When S substituting for N (site 4 of 4) in alpha-Si3N4 (P31c) (1 in 16) is calculated with PBE+D3 (remark: doubtful: the moment doesn't fit the electron count, so bands are partly filled on this k-mesh), the net spin magnetisation per cell is 0.889 μ_B and the maximum site-projected spin moment is 0.195 μ_B. When a Li_{Ni} center in rutile nickel fluoride (1 in 8) is calculated with PBEsol (remark: not the ground state), the net spin magnetisation per cell is 14.96 μ_B and the maximum site-projected spin moment is 1.774 μ_B.